Computed values

Within mBEEF, a (0001)-oriented surface of intermetallic YZr3 (P6_3/mmc) (slab thickness = 7.8 Å) is found to have an E_vac − EF of 3.92 eV.
A (10-10)-oriented surface of intermetallic TiTa6Nb2 (P-3m1) (slab thickness = 8.0 Å) was studied in r2SCAN meta-GGA, where its mean NN distance equals 2.675 Å, its separation of the film's two opposite outermost atomic planes equals 6.481 Å and its smallest interatomic separation equals 2.566 Å.
Within DFT (PBEsol), silver substituting for tin in Pb5SnS5Se (P3m1) (sublattice concentration 1/4) is found to have a computed electronic gap between occupied and empty levels of 0.000 eV.
A (100)-oriented surface of intermetallic CaCuAl (I4/mmm) (slab thickness = 4.3 Å) was studied in MS0, where its E_vac − EF equals 3.03 eV.